When PVS4 in C2/m is calculated with r²SCAN+D3(BJ) (remark: doubtful: it includes the strain energy of another functional's geometry), the enthalpy of formation is -0.67 eV atom⁻¹.
When a (010) slab of Ni2 P1 Pd1 in No. 63 (8.3 Å slab) is calculated with hybrid DFT (HSE06), the work function is 4.72 eV.